At the transition-state theory on r2SCAN+rVV10 level, AlCl3 adsorbed on methyl-terminated amorphous SiO$_{2}$ with residual OH (2.8 Si-CH$_{3}$ and 1.4 OH per nm²), a model of SiOCH (1.45 nm² supercell, gas pressure 10 Pa) (remark: not checked against measurements; one patch of a glass that a learned potential made; the slab may have a lower form) shows a log10 θ$_{eq}$ of the intact molecule at 250 °C, neglecting reactions of -0.2.
At the HSE06 level, Si on the Ga site ($\mathrm{Si_{Ga}}$) in monoclinic InGaZnO$_{4}$ (space group #10) (cation-ordered supercell, global-minimum configuration found per charge state) (remark: not checked against measurements) shows a V$_{rel}$ (q = +1, E$_{F}$ = VBM) of -0.7 Å3, a defect relaxation volume in charge state +1 at E$_{F}$ = E$_{CBM}$ of 3.0 Å3, a rate of change of the formation energy with equibiaxial tensile strain in (001), charge +1, Fermi level at the top of the valence band of 169 meV/% and a dE_f/dε (uniaxial stress ∥ [100], tensile ε > 0, q = +1, E$_{F}$ = E$_{VBM}$) of 33 meV/%.
At the rev-vdW-DF2 level, cyclo[C(C)CHCHCHCH] adsorbed on Ru(0001) (remark: this method missed its lab check) shows a formation energy referenced to gas-phase CH$_{4}$ and H$_{2}$ of 5.16 eV.
At the r2SCAN+rVV10 level, a free-standing (011) slab of monoclinic (P21/c) HfO$_{2}$ with 8 cation layers (adsorbate-free) (remark: this method missed its lab check) shows a deviation of the cation interplanar spacing d_1,2 from its bulk value (planes indexed from the surface, averaged over the two film surfaces) of -17.8 %, a deviation of the cation interplanar spacing d_2,3 from its bulk value (planes indexed from the surface, averaged over the two film surfaces) of 6.2 %, a deviation of the cation interplanar spacing d_3,4 from its bulk value (planes indexed from the surface, averaged over the two film surfaces) of -3.4 % and a deviation of the cation interplanar spacing d_4,5 from its bulk value (planes indexed from the surface, averaged over the two film surfaces) of 1.7 %.
At the transition-state theory on rev-vdW-DF2//r2SCAN+rVV10 level, the etch step (*Si)2(*SiH)SiF + HF(g) + H2O(g) → (*Si)2SiF2 + *SiH2 + H2O(g) (HF breaking the Si-Si dimer bond, with H2O as the proton's relay) on Si(100)-(2×1) passivated with one H per dimer atom (two per dimer) (1.18 nm² slab cell) (remark: r2SCAN+rVV10 missed its lab check on barriers) shows a log10 k (k in s⁻¹) at 25 °C, starting from the adsorbed state of -5.3, a log10 k (k in s⁻¹) at 250 °C, starting from the adsorbed state of 1.7 and a log10 k (k in s⁻¹) at 600 °C, starting from the adsorbed state of 5.4.